Computed values

| Crystal | Case | Theory | Remark | Bader charge on Cl in the ground state [e] | Bader charge on Cl in the core-hole state, including the charge of the hole [e] | Number of electrons gained by the adsorbate on core-hole formation from Bader analysis, which overestimates the charge transfer |
|---|---|---|---|---|---|---|
| a-HfO$_2$ with OH coverage of 6.7 nm⁻² | Cl atom (bonded to Ga, and to Hf of the surface) of intact adsorbed GaCl3, θ = 0.84 nm⁻² | r2SCAN on r2SCAN+rVV10 geometries | one small patch, and a learned potential made the glass; a bond of the surface opens | -0.63 | 0.07 | 0.15 |
| fluorinated wurtzite ZnO(10-10) with 11.9 F per nm² | Cl atom (in Cl3Zr; bonded to Zr) of reacted ZrCl4 (split into Cl3F2Zr (with F2 from the slab, on O and Zn) and Cl (on Zn)), θ = 0.75 nm⁻² | r2SCAN on r2SCAN+rVV10 geometries | the surface is metastable, as it has a lower form; other products may be lower | -0.58 | 0.11 | 0.30 |